Simulation summary

The reaction O-H* + RuCpEt(CO)2 → O-RuEt(CO)2* + CpH (RuCpEt(CO)2 = dicarbonyl(cyclopentadienyl)(ethyl)ruthenium) at a full inhibitor layer of (dimethylamino)trimethylsilane (bound by SiMe3(NMe2) + H* → SiC3H9* + C2H7N; 2.8 per nm²), less one molecule per cell, on amorphous SiO2 with 4.1 OH per 100 Å² of surface (slab cell with a surface area of 1.45 nm²) was studied in HSE06-D3(BJ)//r2SCAN+rVV10 (remark: not checked against measurements; one patch of a glass that a learned potential made; the slab has a lower form), where its ΔE‡ relative to the separated reactants equals 1.17 eV, its barrier height measured from the adsorbed state equals 1.97 eV, its change in transition-state energy on inhibition, inhibited minus uninhibited, most favourable site on each surface equals 0.69 eV, its final-state energy with products adsorbed, relative to reactants at infinite separation equals 0.69 eV and its ΔE_rxn (separated reactants → separated products) equals 1.52 eV.